Simulation summary

| compound | symmetry | method | result |
|---|---|---|---|
| BaC2O2N2 | No. 148 | r2SCAN+rVV10 | shear modulus G 14.1 GPa; Young modulus 38.7 GPa |
| Fe3GaC | No. 166 | r2SCAN, from the Fermi surface | mean plasma frequency 1.69 eV |